DFT results

cubic NbCoSi (F-43m), +4.5% uniaxial strain along [111], other dimensions held by PET-OMat-S (machine-learned potential) -> strain energy per atom 27.71 meV per atom, axial stress under uniaxial loading (tensile positive) 12.45 GPa
tetragonal Sc3Co2Ga (P4/mmm) by optB86b-vdW -> magnetization M 0.12 μ_B/atom
hexagonal Ag5In (P-6m2) by LDA -> density of states within about 0.2 eV of the Fermi energy 0.263 states/eV per atom
orthorhombic C2N2 (Pbca), at 4 GPa by RS-DDH -> calculated minimum vertical band gap 7.018 eV
tetragonal Ga5P3Sb2 (I-4m2) by PET-OMAD-S (machine-learned potential) -> formation energy from the elements -0.24 eV atom⁻¹
tetragonal Al3BN2P2 (P-4m2), +1.6% biaxial strain in the (001) plane by HISS -> calculated band-gap energy 1.74 eV
tetragonal Si2C3 (I-4m2), at 5 GPa by SCAN -> mean atomic volume 9.2 Å³/atom
orthorhombic RuP (Pnma) by HSE06 -> density of states within about 0.2 eV of the Fermi energy 0.369 states/eV per atom
tetragonal KHI2 (I4/mcm) by r²SCAN+D4 -> formation energy from the elements -1.02 eV atom⁻¹
rhombohedral InAl3As2Sb2 (R3m) by PET-OMAD-S (machine-learned potential) -> formation energy from the elements -0.19 eV atom⁻¹
trigonal SnGeSi4 (P3m1) by GFN1-xTB (tight binding) -> lowest optical-branch frequency at the BZ center (negative for an imaginary mode) 28.23 cm^-1
tetragonal Ru8Ga (I4/mmm) by r2SCAN -> lowest optical-branch frequency at the BZ center (negative for an imaginary mode) 127.2 cm^-1
Mg2CdZnSe4 (Amm2) by r2SCAN -> calculated minimum vertical band gap 2.111 eV
hexagonal BeCd2STe2 (P6_3mc) by SCAN -> calculated minimum vertical band gap 0.619 eV
orthorhombic Ba6Sr2MgCa3 (Imm2), +1.5% uniaxial strain along [100] by PET-MAD-S 1.6 (machine-learned potential) -> mean atomic volume 52.9 Å³/atom
tetragonal Ti2NbRh3 (P4/mmm) by HSE06 (remark: without LO-TO splitting) -> highest-frequency Γ mode without LO–TO splitting 308 cm^-1